Computed values

- zinc-blende GaP, complex formed by substitutional oxygen on the phosphorus site and substitutional nitrogen on the phosphorus site (OP–NP), charge 0, spin 1/2, about Cs symmetry, nucleus: P with 4 Ga at 2.35 to 2.43 Å, 2.43 Å from the atom with the most spin, mean of 2 alike: r²SCAN on HSE06 geometries site spin magnetisation (Voronoi-cell integration) 0.071 electrons
- hexagonal GaN, complex formed by a nitrogen-site vacancy and substitutional manganese on the gallium site (VN–MnGa), charge +2, spin 3/2, about Cs symmetry, nucleus: Mn with 3 N at 1.90 to 1.91 Å, part of the defect and with the most spin: r²SCAN on HSE06 geometries (remark: may be spin-contaminated) site spin magnetisation (Voronoi-cell integration) 3.561 electrons